DFT results

According to transition-state theory on HSE06-D3(BJ)//r2SCAN+rVV10, the reaction Ru(PhEt)(Et-chd·H)* + H2 → RuH(PhEt)(Et-chd·H)* + H* (with that H on an atom that held the fragment) on amorphous TiO2 (4.1 OH/nm²) after the reaction O-H* + Ru(PhEt)(Et-chd) → O-Ru(PhEt)(Et-chd·H)* (supercell area 1.46 nm², p_gas = 10 Pa) (remark: not checked against measurements; a lower path may exist; one patch of a glass that a learned potential made; the precursor's own reaction is doubtful; with estimated vibrations) has a log10 k_fwd (k_fwd in s⁻¹, adsorbed reactant) at 250 °C of 0.4.
At the transition-state theory on optB88-vdW//r2SCAN+rVV10 level, the reaction Ti(NMe2)4 → C8H23N4Ti* + H* (by C-H scission; Ti(NMe2)4 = tetrakis(dimethylamido)titanium) at a full inhibitor layer of acetylacetone (enol) (bound by Hacac → C5H7O2* + ½ H2; 2.5 per nm²), less one molecule per cell, on bare Ru(0001) surface (supercell area 1.57 nm², p_gas = 10 Pa) (remark: not checked against measurements; with estimated vibrations) shows a log10 k_fwd (k_fwd in s⁻¹, adsorbed reactant) at 250 °C of 4.6.
At the transition-state theory on rev-vdW-DF2//r2SCAN+rVV10 level, the reaction C3H7Cl2OSi* + H2 → C3H8Cl2OSi + H* at a full inhibitor layer of trichloro(propyl)silane (bound by Si(nPr)Cl3 + H* → SiC3H7Cl2* + HCl; 2.7 per nm²) on a-Al2O3 (7.2 OH/nm²) (supercell area 1.11 nm², p_gas = 10 Pa) (remark: r2SCAN+rVV10 missed its lab check on layers' densities and losses; one patch of a glass that a learned potential made; the slab has a lower form; with estimated vibrations) shows a log10 k_fwd (k_fwd in s⁻¹, adsorbed reactant) at 250 °C of -10.9.
According to transition-state theory on rev-vdW-DF2//r2SCAN+rVV10, the reaction HfCp(OMe)3 → Hf(C5H5)(OMe)2* + OMe* (HfCp(OMe)3 = (cyclopentadienyl)trimethoxohafnium) on bare Co(0001) surface (supercell area 0.84 nm², p_gas = 10 Pa) (remark: this method missed its lab check on sticking probabilities; crowded by its periodic images) has a log10 k_fwd (k_fwd in s⁻¹, adsorbed reactant) at 250 °C of 8.7.
At the transition-state theory on optB88-vdW//r2SCAN+rVV10 level, the reaction N-H* + RuCpEt(CO)2 → N-RuEt(CO)2* + CpH (RuCpEt(CO)2 = dicarbonyl(cyclopentadienyl)(ethyl)ruthenium) at a full inhibitor layer of acetic acid (bound by AcOH + NH2* → C2H3O2* + NH3; 4.3 per nm²) on amorphous Si3N4 with 4.3 NH2 and 4.3 NH per 100 Å² of surface (supercell area 1.16 nm², p_gas = 10 Pa) (remark: not checked against measurements; its edge-sharing tetrahedra may be unusually reactive; one patch of a glass that a learned potential made; the slab has a lower form; with estimated vibrations) shows a log10 k_fwd (k_fwd in s⁻¹, adsorbed reactant) at 250 °C of -13.6.
According to transition-state theory on optB88-vdW//r2SCAN+rVV10, the reaction Ru(EtCp)2 → Ru(EtCp)* + EtCp* (Ru(EtCp)2 = bis(ethylcyclopentadienyl)ruthenium) at a full inhibitor layer of aniline (bound by aniline → C6H6N* + ½ H2; 2.6 per nm²) on bare Mo(110) surface (supercell area 1.54 nm², p_gas = 10 Pa) (remark: not checked against measurements; from a constrained structure, not a true saddle; its electronic state is in doubt; with estimated vibrations) has a log10 k_fwd (k_fwd in s⁻¹, adsorbed reactant) at 250 °C of -48.3.
According to transition-state theory on optB88-vdW//r2SCAN+rVV10, the reaction O-H* + RuO4 → O-RuO3(OH)* on amorphous MoO3 with 4.1 OH per nm² (a model of molybdenum's native oxide) (1.46 nm² cell, gas at 10 Pa) (remark: r2SCAN+rVV10 missed its lab check on sticking probabilities; an upper limit; from a constrained structure, not a true saddle; one patch of a glass that a learned potential made; with estimated vibrations) has a log10 k_fwd (k_fwd in s⁻¹, adsorbed reactant) at 250 °C of 4.6.
According to transition-state theory on optB88-vdW//r2SCAN+rVV10, the reaction [C2H6N]* + AlMe2(OiPr) → Me* + [C2H6N]AlMe(OiPr) (AlMe2(OiPr) = isopropoxodimethylaluminium) at a full inhibitor layer of bis(dimethylamino)dimethylsilane (bound by SiMe2(NMe2)2 → SiC4H12N* + C2H6N*; 1.3 per nm²) on bare W(110) surface (supercell area 1.48 nm², p_gas = 10 Pa) (remark: not checked against measurements; from a constrained structure, not a true saddle; the top may be a constrained point on the way into the layer; with estimated vibrations) has a log10 k_fwd (k_fwd in s⁻¹, adsorbed reactant) at 250 °C of -0.8.